NaGdAs2O7 (space group C2) | hybrid DFT (HSE06) | calculated band gap Eg: 5.68 eV
intermetallic Y2Ga4Al3 (space group Cmce) | DFT (r2SCAN) | bulk modulus: 82 GPa
rubidium sodium cadmium selenide (RbNaCdSe2) (space group P3m1) | r2SCAN+rVV10 | valence-band hole effective mass within the ab plane: 1.7 m0 | mh* along c: 5.6 m0
intermetallic HfNb11 (space group Cmmm) | DFT (r2SCAN) | cell volume per atom: 18.3 A^3/atom
barium calcium bismuth bromide (BaCaBiBr) (space group R-3m) | r2SCAN+rVV10 | 4p orbital population per Br atom (occupied states): 5.8 | barycentre of the filled part of the Br 4p band referenced to the valence band edge Ev: -3.43 eV
TlCuPuSeS2 (space group P21/m) | hybrid DFT (HSE06) | calculated band gap Eg: 0.00 eV
titanium gallium carbide (Ti3GaC) (space group C2/m) | DFT (r2SCAN) | EFG Vzz (Ga): 7.85 ×10²¹ V/m² | gallium electric field gradient (EFG) asymmetry parameter: 0.56 | absolute value of the nuclear quadrupole coupling constant of gallium: 32.5 MHz | highest NQR transition frequency for Ga: 17.0 MHz | EFG Vzz (C): 0.27 ×10²¹ V/m² | carbon electric field gradient (EFG) asymmetry parameter: 0.43
C10H10F3NO7 (space group P-1) | r2SCAN with spin–orbit coupling | spin-splitting energy ΔE (VB): 0.00 meV | linear-in-k valence-band spin-splitting parameter: 0.00 eV Å | conduction-band spin splitting: 0.00 meV | CB spin-splitting coefficient α: 0.00 eV Å
yttrium germanide (YGe2) (space group Cmmm) | DFT (r2SCAN) | hyperbolic window width: 0.00 eV | mean imaginary part of the interband dielectric function from 800 to 2500 nm: 27
NaCl-type PaP | DFT (r2SCAN) | CIELAB lightness L*: 58 | redness (a*): 7 | b* value: -10 | CIELAB chroma C*: 12
silver oxide (Ag2O) (space group Cmcm) | r2SCAN shifted to the HSE06 gap | refractive index n (λ → ∞): 2.78 | electronic dielectric constant: 7.70 | index of refraction at 589 nm: 3.38 | double refraction at long wavelengths: 0.134 | birefringence value (Δn) at λ = 589 nm: 0.310 | E_onset (direct absorption, α = 1/μm): 2.01 eV; vs experiment: Ag2O (Pn-3m): refractive index = 2.7
SrNi6Sn6 (space group Immm) | DFT (r2SCAN) | E_f: -0.19 eV atom⁻¹